Calculated properties

Calculations on Ta$_3$O$_7$F (Pmma) with r2SCAN+rVV10 yield a volume of 13.2 Å³/atom.

With r²SCAN, we obtain for half-Heusler SnPdHf a heat of formation of -0.77 eV/atom.

Calculations on Ca$_3$IrC$_3$N$_3$ (P6$_3$/m) (temperature: 300) with Boltzmann equation in r2SCAN yield an average lattice thermal conductivity at 300 K from the Boltzmann transport equation with r2SCAN of 2.25 W m⁻¹ K⁻¹.

With anisotropic Eliashberg theory in r2SCAN, we obtain for ZrYN$_2$ (I4$_1$/amd) an anisotropic Eliashberg T$_c$ (r2SCAN) of 6.7 K.

Calculations on KAlW2O8 (P-3m1) with HSE yield a calculated E$_{gap}$ of 6.30 eV.

Calculations on TlNaRb$_2$F$_6$ (Fm$\bar{3}$m) with HSE06, on the structure from r2SCAN, of the electrons alone, at long wavelengths yield a refractive index n (HSE06) of 1.458 and a HSE06 birefringence of 0.000.

With r2SCAN+rVV10, we obtain for ordered Cs$_{0.5}$Li$_{0.5}$Cl (P4/nmm) a wavenumber of the lowest optical phonon at the Γ point of 34 cm⁻¹, a frequency of the highest optical mode at the Γ point (LO–TO splitting included) of 416 cm⁻¹ and a mean wavenumber of the polar vibrational modes of 111 cm⁻¹.

With GGA-PBEsol, we obtain for Pt$_2$Li$_3$H$_3$ (I4/mmm) a net magnetic moment μ of 0.00 μB/atom.